clinoferrosilite (FeSiO₃) was studied in r²SCAN+U, where its ρ equals 3.97 g/cm³ and its E_compound − E_competing phases equals 0 meV per atom. Experiment gives FeSiO3 (P21/c) a density of 4 g/cm³ (clinoferrosilite, calculated from X-ray cell).
Within DFT (r2SCAN), Co₈V₅Ti₃Li₃Si₈ (space group R3m) is found to have a ρ of 5.54 g/cm³, an E_compound − E_competing phases of 29 meV per atom and an energy of cohesion of 4.90 eV/atom.
Within r²SCAN+rVV10, HfCl₄ (space group P2/c) is found to have a ρ of 3.97 g/cm³, an E_compound − E_competing phases of -508 meV per atom and an energy of cohesion of 4.56 eV/atom. In experiments on HfCl4 (P2/c), the density is 3.9 g/cm³ and the cohesive energy is 4.33 eV per atom (heats of formation).
Within DFT (r2SCAN), RuRe₂C (space group P6̄m2) is found to have a ρ of 16.69 g/cm³, an E_compound − E_competing phases of 56 meV per atom, an energy of cohesion of 7.28 eV/atom and a total DOS at the Fermi energy of 0.42 per eV per atom.